Simulation summary

* ZrBr2 (space group P63/mmc): r2SCAN+rVV10 exfoliation energy 17.0 meV/Å²
* Rb2FeO3 (space group C2/c, monoclinic): r2SCAN+U volume 16.9 Å³/atom
* MnF2·2H2O (space group Imm2, orthorhombic): r2SCAN+rVV10 calculated least direct gap 3.03 eV
* Cs2GdInO4 (space group P21): r²SCAN (remark: the magnetic order is undecided) magnetic moment 0.88 μB/atom
* K2WCl6 (space group C2/m): r2SCAN+U density 3.20 g/cm³, energy above competing phases -72 meV/atom
* WBrCl2 (space group Cmcm, orthorhombic): r2SCAN+U+rVV10 density 5.18 g/cm³, energy above competing phases 27 meV/atom
* Fe2O(PO4) (space group C2/c, monoclinic), share: 12: HSE06 with 12% exact exchange band gap by HSE06 with 12% exact exchange 0.08 eV
* Cs2ThO3 (cesium thorate) (space group Cmc21, orthorhombic): r2SCAN+rVV10 magnetic moment 0.00 μB/atom
* Ge2Sb4Te5 (space group R-3m): GGA-PBE magnetic moment 0.00 μB/atom
* CaMnO2 (space group Pmmn, orthorhombic): r2SCAN+U volume 12.3 Å³/atom
* BaPbHgF6 (space group P-6, hexagonal): PBE0 formation energy -2.61 eV/atom
* TiCrH4 (space group R-3m), no spin: r²SCAN volume 6.3 Å³/atom